Simulation summary

The etch step (*Si)3SiBr + HF(g) → (*Si)2SiBrF + *SiH (HF breaking the Si-Si back bond) on Br/Si(111) at a coverage of one Br on every top-layer Si atom (1.15 nm² surface cell) was studied in r2SCAN+rVV10 (remark: other bonds change too; the product probably lies well above its usual form), where its zero-point correction to the reaction energy (from the separated reactants to the product) equals 0.04 eV.